Calculated properties

When a neutral Au monovacancy in ordered Ba0.5Sr0.5Au2 (No. 191) (cell size N_atoms = 24) is calculated with HSE, the density of states within about 0.4 eV of the Fermi level is 0.287 states/eV per atom.
When the (11-20) surface plane of Hg2ZnTe3 (No. 156) (d_slab = 6.7 Å) is calculated with r2SCAN+D3(BJ)-ATM, the electron affinity is 3.88 eV.
We ran GGA-PBEsol on a N-on-C substitution in CsCuC2 (No. 131) (substituted fraction x = 1/16) and found that its calculated widest gap near the Fermi level is 1.363 eV and its calculated gap between filled and empty levels is 0.000 eV.
We ran HISS on the (100) surface plane of Zr6C2N (No. 136) (d_slab = 10.8 Å) and found that its calculated band gap is 0.00 eV.
When a Re-on-Ir substitution in rutile iridium dioxide (substituted fraction x = 1/8) is calculated with r²SCAN (remark: doubtful), the net spin moment of the cell is 0.727 μB.
We ran GGA-PBEsol on the (100) surface plane of PdNiP (No. 129) (d_slab = 3.6 Å) and found that its density of states within about 0.2 eV of the Fermi level is 0.618 states/eV per atom.
We ran PET-OMAD-S (machine-learned potential) on a neutral Te monovacancy (site 2 of 2) in Sc8Ge3BiTe4 (No. 166) (32-atom supercell, elemental reference states) and found that its formation energy is 3.71 eV.
We ran GGA-PBEsol on P substituting for S (site 3 of 4) in Mg3Zn3S4Se2 (P3m1) (6.25% P) (remark: doubtful: the moment doesn't fit the electron count, so bands are partly filled on this k-mesh) and found that its net spin moment of the cell is 0.503 μB and its largest spin moment on one atom is 0.138 μB.
When Hf substituting for Sc (10-fold site) in Sc3Pd2 (R-3) (1 in 18) is calculated with r2SCAN-L, the density of states within about 0.4 eV of the Fermi level is 1.089 states/eV per atom.
We ran r2SCAN+rVV10 on the (10-10) surface of Y3CuGa2Al3 (P-62m) (6.0 Å film) and found that its surface energy is 1.61 J/m².
When the (10-10) surface of Co2In3 (P-3m1) (11.3 Å film) is calculated with r²SCAN, the density of states within about 0.2 eV of the Fermi level is 0.554 states/eV per atom, the spin polarisation near the Fermi level is -34.32 % and the largest spin moment on one atom is 1.761 μB.
When the (110) surface plane of W5As4 (No. 87) (d_slab = 13.6 Å) is calculated with GGA-PBEsol, the surface energy is 1.19 J/m².